compound; space group; method; VRH shear modulus G [GPa]; isotropic Young's modulus in the Voigt–Reuss–Hill (VRH) scheme [GPa]; C11 [GPa]; C12 [GPa]; C44 [GPa]; Voigt-Reuss-Hill Poisson ratio ν_VRH
Ir3PtSn8; No. 221; DFT (PBEsol); 39.22; 106.7; 182.7; 98.67; 37.46; 0.360